Calculated properties

[scalar-relativistic MP2] isolated He⁰–O⁰ atom pair, lowest-energy electronic solution found, classical scattering integral over the repulsive part of the pair potential, energy as E_CM (remark: not checked against measurements): cross section for momentum transfer at an energy of 100 eV = 0.544 Å², cross section for momentum transfer at an energy of 300 eV = 0.257 Å², cross section for momentum transfer at an energy of 1000 eV = 0.0831 Å², cross section for momentum transfer at an energy of 3000 eV = 0.0214 Å²
[scalar-relativistic ωB97M-V] isolated W⁰–Tl⁰ atom pair, lowest-energy electronic solution found, classical scattering integral over the repulsive part of the pair potential, energy as E_CM (remark: not checked against measurements): cross section for momentum transfer at an energy of 100 eV = 5.92 Å², cross section for momentum transfer at an energy of 300 eV = 3.85 Å², cross section for momentum transfer at an energy of 1000 eV = 2.27 Å², cross section for momentum transfer at an energy of 3000 eV = 1.33 Å²
[scalar-relativistic Hartree-Fock] isolated S⁰–As⁰ atom pair, lowest-energy electronic solution found, classical scattering integral over the repulsive part of the pair potential, energy as E_CM (remark: not checked against measurements): cross section for momentum transfer at an energy of 100 eV = 3.61 Å², cross section for momentum transfer at an energy of 300 eV = 2.06 Å², cross section for momentum transfer at an energy of 1000 eV = 1.03 Å², cross section for momentum transfer at an energy of 3000 eV = 0.489 Å²
[scalar-relativistic PBE0] isolated H⁰–He⁰ atom pair, lowest-energy electronic solution found, classical scattering integral over the repulsive part of the pair potential, energy as E_CM (remark: not checked against measurements): cross section for momentum transfer at an energy of 100 eV = 0.119 Å², cross section for momentum transfer at an energy of 300 eV = 0.0329 Å²
[scalar-relativistic PBE0] isolated Xe⁰–Hg⁰ atom pair, lowest-energy electronic solution found, classical scattering integral over the repulsive part of the pair potential, energy as E_CM (remark: not checked against measurements): cross section for momentum transfer at an energy of 100 eV = 6.11 Å², cross section for momentum transfer at an energy of 300 eV = 3.99 Å², cross section for momentum transfer at an energy of 1000 eV = 2.33 Å², cross section for momentum transfer at an energy of 3000 eV = 1.30 Å²
[scalar-relativistic CCSD(T)] isolated Br⁰–I⁰ atom pair, lowest-energy electronic solution found, classical scattering integral over the repulsive part of the pair potential, energy as E_CM (remark: not checked against measurements): cross section for momentum transfer at an energy of 100 eV = 5.35 Å², cross section for momentum transfer at an energy of 300 eV = 3.31 Å²
[scalar-relativistic PBE0] isolated Ar⁰–Au⁰ atom pair, lowest-energy electronic solution found, classical scattering integral over the repulsive part of the pair potential, energy as E_CM (remark: not checked against measurements): cross section for momentum transfer at an energy of 100 eV = 4.35 Å², cross section for momentum transfer at an energy of 300 eV = 2.71 Å², cross section for momentum transfer at an energy of 1000 eV = 1.49 Å², cross section for momentum transfer at an energy of 3000 eV = 0.771 Å²
[scalar-relativistic Hartree-Fock] isolated Br⁰–Au⁰ atom pair, lowest-energy electronic solution found, classical scattering integral over the repulsive part of the pair potential, energy as E_CM (remark: not checked against measurements): cross section for momentum transfer at an energy of 100 eV = 4.98 Å², cross section for momentum transfer at an energy of 300 eV = 3.27 Å², cross section for momentum transfer at an energy of 1000 eV = 1.88 Å², cross section for momentum transfer at an energy of 3000 eV = 1.03 Å²
[scalar-relativistic LDA] isolated He⁰–La⁰ atom pair, lowest-energy electronic solution found, classical scattering integral over the repulsive part of the pair potential, energy as E_CM (remark: not checked against measurements): cross section for momentum transfer at an energy of 100 eV = 1.94 Å², cross section for momentum transfer at an energy of 300 eV = 0.981 Å², cross section for momentum transfer at an energy of 1000 eV = 0.391 Å², cross section for momentum transfer at an energy of 3000 eV = 0.148 Å²
[scalar-relativistic MP2] isolated V⁰–Ga⁰ atom pair, lowest-energy electronic solution found, classical scattering integral over the repulsive part of the pair potential, energy as E_CM (remark: not checked against measurements; less sure, as one determinant describes the pair poorly; far from CCSD(T), as second order isn't enough): cross section for momentum transfer at an energy of 100 eV = 3.57 Å², cross section for momentum transfer at an energy of 300 eV = 2.15 Å², cross section for momentum transfer at an energy of 1000 eV = 1.09 Å², cross section for momentum transfer at an energy of 3000 eV = 0.564 Å²
[scalar-relativistic LDA] isolated He⁰–Lu⁰ atom pair, lowest-energy electronic solution found, classical scattering integral over the repulsive part of the pair potential, energy as E_CM (remark: not checked against measurements): cross section for momentum transfer at an energy of 100 eV = 1.70 Å², cross section for momentum transfer at an energy of 300 eV = 0.877 Å², cross section for momentum transfer at an energy of 1000 eV = 0.377 Å², cross section for momentum transfer at an energy of 3000 eV = 0.153 Å²
[scalar-relativistic CCSD(T)] isolated Se⁰–Re⁰ atom pair, lowest-energy electronic solution found, classical scattering integral over the repulsive part of the pair potential, energy as E_CM (remark: not checked against measurements): cross section for momentum transfer at an energy of 100 eV = 4.81 Å², cross section for momentum transfer at an energy of 300 eV = 3.11 Å², cross section for momentum transfer at an energy of 1000 eV = 1.74 Å²